DFT results

Within OFR2, Ba2MnIn2O6 (space group R-3m) is found to have a computed E_g of 0.37 eV.

Within HSE06, YNbN2 (space group P-6m2, #187) is found to have a computed E_g of 0.00 eV.

Hf6RhSn2 (space group P-62m, #189) was studied in PBEsol, where its computed E_g equals 0.00 eV.

Within GW (G₀W₀@r2SCAN), Li3BiO4 (space group I-43m) is found to have a computed E_g of 3.33 eV.